Simulation summary

At the bond-order (force field) level, sphalerite-type cadmium selenide (+3% uniaxial deformation along [001], cell otherwise fixed) shows a lowest q = 0 optical phonon frequency ν_opt (minus sign if imaginary) of 216.7 cm⁻¹.
According to PET-OMat-S (machine-learned potential), B1 Bi2 O6 Sc1 (R3) has a bulk elastic modulus of 68 GPa.
At the DFT (PBE) level, Ga1 In2 Sb3 (P3m1) (-2% uniaxial strain parallel to [0001]) shows a DOS near EF (about ±0.2 eV) of 0.035 states/eV per atom, a total energy per atom referenced to zero strain of 2.923 meV atom⁻¹ and a stress along the uniaxial loading direction (positive for tension) of -1.333 GPa.
At the r2SCAN meta-GGA level, Mo1 O12 W3 (P4/mmm) (under biaxial strain of +1.2% in the (110) plane) shows a volume per atom of 14.0 Å^3/atom.